{"compound": "rutile TiO₂", "system": "Mo-on-Ti substitution, charge -1, spin 3/2, about D2h symmetry, nucleus: Ti with 6 O at 1.92 to 2.00 Å, 3.56 Å from the atom with the most spin, mean of 4 alike", "method": "r²SCAN on HSE06 geometries", "remark": "hardly checked against measurements for such a metal; the orbital term is left out, and may be large; in a test radical the isotropic part was over 25% off the all-electron value", "dipolar hyperfine constant T for ⁴⁷Ti (A∥ = a_iso + 2T) [MHz]": -0.29}
{"compound": "hafnon (HfSiO₄)", "system": "complex formed by a Ti-on-Hf substitution and a P-on-Si substitution, charge -3, spin 1, about C1 symmetry, nucleus: Ti with 7 O at 2.10 to 2.44 Å, part of the defect and with the most spin", "method": "PBEsol on HSE06 geometries", "remark": "transition-metal guests' couplings missed their lab check; the orbital term is left out, and may be large", "dipolar hyperfine constant T for ⁴⁷Ti (A∥ = a_iso + 2T) [MHz]": -4.93}
{"compound": "ordered Hf₀.₅Zr₀.₅O₂", "space_group": "Pc, monoclinic", "system": "complex formed by a Ti-on-Hf substitution and a C-on-O substitution, polar orthorhombic phase, Hf and Zr in alternate (001) planes, charge -1, spin 1/2, on the O site with 2 Hf and 1 Zr at a mean 2.11 Å, about C1 symmetry, nucleus: Ti with 1 C at 1.90 Å and 6 O at 2.06 to 2.42 Å, part of the defect, 1.9 Å from the atom with the most spin", "method": "DD-PBE0 on HSE06 geometries", "remark": "transition-metal guests' couplings missed their lab check; this charge is never the stable one; the orbital term is left out, and may be large", "dipolar hyperfine constant T for ⁴⁷Ti (A∥ = a_iso + 2T) [MHz]": 2.27}
{"compound": "wurtzite AlN", "space_group": "P63mc", "system": "Ge on Al's site next to Ti on Al's site, charge +1, spin 1/2, about Cs symmetry, nucleus: Ti with 4 N at 1.95 to 2.11 Å, part of the defect and with the most spin", "method": "DD-PBE0 on HSE06 geometries", "remark": "transition-metal guests' couplings missed their lab check; the orbital term is left out, and may be large", "dipolar hyperfine constant T for ⁴⁷Ti (A∥ = a_iso + 2T) [MHz]": 15.5}
{"compound": "tetragonal SrTiO3", "space_group": "I4/mcm", "system": "Mo on Ti's site, charge 0, spin 1, about C4h symmetry, nucleus: Ti with 6 O at 1.88 to 1.99 Å, 3.9 Å from the atom with the most spin, mean of 2 alike", "method": "DD-PBE0 on HSE06 geometries", "remark": "hardly checked against measurements for such a metal; some of the distortion may be the host's own; the orbital term is left out, and may be large", "dipolar hyperfine constant T for ⁴⁷Ti (A∥ = a_iso + 2T) [MHz]": -0.31}
{"compound": "hexagonal GeO₂", "system": "Ti-on-Ge substitution, charge +1, spin 1/2, about C1 symmetry, nucleus: Ti with 4 O at 1.76 to 1.99 Å, part of the defect, 1.99 Å from the atom with the most spin", "method": "HSE06 hybrid DFT", "remark": "transition-metal guests' couplings missed their lab check; a lower, rearranged state exists; the orbital term is left out, and may be large", "dipolar hyperfine constant T for ⁴⁷Ti (A∥ = a_iso + 2T) [MHz]": -0.21}
{"compound": "4H-SiC", "space_group": "P63mc", "system": "Si on C's site next to Ti on Si's site, 4H polytype, charge -1, spin 1/2, on the quasi-cubic site of C and the quasi-cubic site of Si, about Cs symmetry, nucleus: Ti with 4 C at 1.98 to 2.36 Å and 3 Si at 2.35 to 2.64 Å, part of the defect and with the most spin", "method": "HSE06 hybrid DFT", "remark": "transition-metal guests' couplings missed their lab check; the orbital term is left out, and may be large", "dipolar hyperfine constant T for ⁴⁷Ti (A∥ = a_iso + 2T) [MHz]": 9.79}